Computed values

## amorphous SiO<sub>2</sub> with 4.1 OH/nm², band of the Si-O stretch of O bonded to Hf and Si (mixed with the Si-O stretch of OH bonded to Si; the lower in wavenumber of 2 such; one mode per cell) at the reacting site before the step (O)2Hf(NEtMe)2* + H2O → (O)2Hf(NEtMe)(OH)* + HNEtMe (earlier: Hf(NEtMe)4 binds at O-H and loses NEtMe as HNEtMe, then the grafted group loses NEtMe as HNEtMe to another O-H), lateral cell size 1.5 nm²
rev-vdW-DF2 results
remark: one small patch, and a learned potential made the glass
mean bond distance of the stretching bonds: 1.611 Å

## β-Si3N4(0001) with 6.0 NH2 and 6.0 NH per nm², band of the Si-N stretch of NH2 bonded to Hf and Si (the lower in wavenumber of 2 such; one mode per cell) at the reacting site after the step N-H* + N-HfCl3* → (N)2HfCl2* + HCl (earlier: HfCl4 binds at N-H and loses Cl as HCl), 1.5 nm² cell
r2SCAN+rVV10 results
remark: the product may have lower forms
mean bond distance of the stretching bonds: 1.781 Å
Cartesian spring constant between the bonded atoms along the internuclear axis: 14.6 eV/Å²